DFT results

With r2SCAN with independent particles and HSE06's gap, where absorption reaches 1 per μm, we obtain for Sr2AlSbO6 (space group Fm-3m) (remark: 0.82 eV above the gap) a photon energy at which the absorption coefficient reaches 1 μm⁻¹ of 5.06 eV. With r2SCAN with independent particles and HSEsol's gap, where absorption reaches 1 per μm, we obtain for orthorhombic Ba₄SbCl₅ (space group Immm, No. 71) (gap: own, wavelength: 2000, thickness: 500) a photon energy at which the absorption coefficient reaches 1 μm⁻¹ of 1.84 eV. Calculations on h-YInO₃ with r2SCAN+rVV10 with independent particles and HSE06's gap, where absorption reaches 1 per μm (remark: by direct transitions alone, 0.35 eV above the indirect gap) yield a photon energy at which the absorption coefficient reaches 1 μm⁻¹ of 3.95 eV. With r2SCAN with independent particles and r2SCAN0's gap, where absorption reaches 1 per μm, we obtain for trigonal K₃Sc(BO₃)₂ (space group P3̄m1, No. 164) (gap: own, wavelength: 589, thickness: 500) (remark: 1.24 eV above the gap) a photon energy at which the absorption coefficient reaches 1 μm⁻¹ of 6.75 eV. Calculations on orthorhombic As₄Te₃S₃ (space group Pmc2₁, No. 26) with r2SCAN with independent particles and HSE06's gap, where absorption reaches 1 per μm (remark: by direct transitions alone, 0.04 eV above the indirect gap) yield a photon energy at which the absorption coefficient reaches 1 μm⁻¹ of 0.43 eV. Calculations on tetragonal TiGe₂O₆ (space group P4₂/mnm, No. 136) (gap: own, wavelength: 589, thickness: 500) with r2SCAN with independent particles and r2SCANh's gap, where absorption reaches 1 per μm (remark: 1.28 eV above the gap) yield a photon energy at which the absorption coefficient reaches 1 μm⁻¹ of 4.21 eV. With r2SCAN with independent particles and HSE06's gap, where absorption reaches 1 per μm, we obtain for ZnBeTe2 (space group I-42d) (remark: 0.90 eV above the gap) a photon energy at which the absorption coefficient reaches 1 μm⁻¹ of 3.57 eV. With r2SCAN with independent particles and HSE06's gap, where absorption reaches 1 per μm, we obtain for orthorhombic LuAlO₃ (space group Pnma, No. 62) a photon energy at which the absorption coefficient reaches 1 μm⁻¹ of 7.78 eV. With r2SCAN with independent particles and HSE06's gap, where absorption reaches 1 per μm, we obtain for rhombohedral PbTi(BO₃)₂ (space group R3̄, No. 148) (remark: by direct transitions alone, 0.19 eV above the indirect gap) a photon energy at which the absorption coefficient reaches 1 μm⁻¹ of 4.28 eV. With r2SCAN with independent particles and HSE06's gap, where absorption reaches 1 per μm, we obtain for triclinic HgTeO₃ (space group P1̄, No. 2) (gap: HSE06, wavelength: 589, thickness: 500) (remark: by direct transitions alone, 0.29 eV above the indirect gap) a photon energy at which the absorption coefficient reaches 1 μm⁻¹ of 3.90 eV. Calculations on orthorhombic MgScO(BO₃) (space group Pnma, No. 62) (gap: G0W0, wavelength: 589, thickness: 500) with r2SCAN with independent particles and G0W0's gap, where absorption reaches 1 per μm yield a photon energy at which the absorption coefficient reaches 1 μm⁻¹ of 7.91 eV. With r2SCAN with independent particles and HSE06's gap, where absorption reaches 1 per μm, we obtain for B-Ta₂O₅ (remark: by direct transitions alone, 0.27 eV above the indirect gap) a photon energy at which the absorption coefficient reaches 1 μm⁻¹ of 5.00 eV. Calculations on scheelite SrWO4 (space group I41/a) (gap: HSE06, wavelength: 589, thickness: 500) with r2SCAN with independent particles and HSE06's gap, where absorption reaches 1 per μm yield a photon energy at which the absorption coefficient reaches 1 μm⁻¹ of 6.23 eV. With r2SCAN with independent particles and HSE06's gap, where absorption reaches 1 per μm, we obtain for rhombohedral BiAs₃Te₆ (space group R3m, No. 160) (gap: HSE06, wavelength: 193, thickness: 500) a photon energy at which the absorption coefficient reaches 1 μm⁻¹ of 0.46 eV. Calculations on tetragonal Sr₃TiO₅ (space group I4/mcm, No. 140) with an independent-particle absorption spectrum (r2SCAN, shifted to HSE06's gap) (remark: 0.31 eV above the gap) yield a photon energy at which the absorption coefficient reaches 1 μm⁻¹ of 4.91 eV. With r2SCAN with independent particles and G0W0's gap, where absorption reaches 1 per μm, we obtain for tetragonal AuInSe₂ (space group I4̄2m, No. 121) (gap: G0W0, wavelength: 248, thickness: 500) (remark: by direct transitions alone, 0.37 eV above the indirect gap) a photon energy at which the absorption coefficient reaches 1 μm⁻¹ of 2.97 eV. Calculations on hexagonal La2O3 (space group P-3m1) with r2SCAN with independent particles and HSE06's gap, where absorption reaches 1 per μm (remark: by direct transitions alone, 0.36 eV above the indirect gap) yield a photon energy at which the absorption coefficient reaches 1 μm⁻¹ of 5.64 eV. With r2SCAN with independent particles and HSE06's gap, where absorption reaches 1 per μm, we obtain for stannite Cu2ZnGeS4 (space group I-42m) (gap: HSE06, wavelength: 589, thickness: 500) a photon energy at which the absorption coefficient reaches 1 μm⁻¹ of 1.74 eV. Calculations on Ca3(BO3)2 (space group R-3c) (gap: HSE06, wavelength: 589, thickness: 500) with r2SCAN with independent particles and HSE06's gap, where absorption reaches 1 per μm (remark: 0.75 eV above the gap) yield a photon energy at which the absorption coefficient reaches 1 μm⁻¹ of 7.57 eV. With r2SCAN+U with independent particles and r2SCAN+U's gap, where absorption reaches 1 per μm, we obtain for trigonal Ga₄V₂O₉ (space group P3̄c1, No. 165) (remark: 1.24 eV above the gap) a photon energy at which the absorption coefficient reaches 1 μm⁻¹ of 2.27 eV. With r2SCAN+U with independent particles and r2SCAN+U's gap, where absorption reaches 1 per μm, we obtain for monoclinic V₃O₇ (space group C2/c, No. 15) (remark: 0.69 eV above the gap) a photon energy at which the absorption coefficient reaches 1 μm⁻¹ of 1.54 eV. Calculations on orthorhombic ScSbTe₃ (space group Pnma, No. 62) with r2SCAN with independent particles and HSE06's gap, where absorption reaches 1 per μm (remark: by direct transitions alone, 0.18 eV above the indirect gap) yield a photon energy at which the absorption coefficient reaches 1 μm⁻¹ of 1.24 eV. With r2SCAN with independent particles and r2SCANh's gap, where absorption reaches 1 per μm, we obtain for hexagonal Ba₄Ta₂O₉ (space group P6₃/m, No. 176) (gap: own, wavelength: 589, thickness: 500) a photon energy at which the absorption coefficient reaches 1 μm⁻¹ of 5.55 eV. With r2SCAN with independent particles and HSE06's gap, where absorption reaches 1 per μm, we obtain for trirutile MgSb₂O₆ (gap: HSE06, wavelength: 589, thickness: 500) (remark: 0.77 eV above the gap) a photon energy at which the absorption coefficient reaches 1 μm⁻¹ of 3.97 eV.